Calculated properties

Formula	Symmetry	Theory	Result
Sc2GeO5	C2/c, monoclinic	DFT-r2SCAN	hole band mass in a direction inclined at 2° to [001] 2.8 m_e; effective mass of holes in the b direction 28 m_e; hole effective mass at 2° from the normal to the bc plane 29 m_e
GdZnAsO	P4/nmm, tetragonal	DFT-r2SCAN	valence-band hole effective mass within the ab plane 0.29 m_e; effective hole mass along the crystallographic c axis 1.9 m_e
C19H18FNO	P21, monoclinic	r²SCAN+rVV10	m_h* (2° from a) 23 m_e; effective mass of holes in the b direction 27 m_e
RbCu3Se2	P-3m1, trigonal	r²SCAN+rVV10	valence-band hole effective mass within the ab plane 0.67 m_e; effective hole mass along the crystallographic c axis 1.5 m_e